MoCo4Pt in F-43m, +1% biaxial strain in the (001) plane / DFT (r2SCAN) (remark: doubtful) / near-Fermi-level density of states (DOS, window half-width ≈ 0.2 eV) 1.086 states/eV per atom / degree of spin polarisation around EF -49.07 % / largest local spin magnetic moment μ_spin 1.893 Bohr magnetons / orbital part of the moment on the most strongly magnetic element 0.067 Bohr magnetons / total energy per atom referenced to zero strain 1.666 meV/atom / mean in-plane stress (negative in compression) 3.157 GPa